Computed values

compound; space group; functional; energy of mixing from NbSe2 and NbS2 in the R3m structure [meV/atom]
Nb3SeS5; Cm, monoclinic; rev-vdW-DF2; -1.461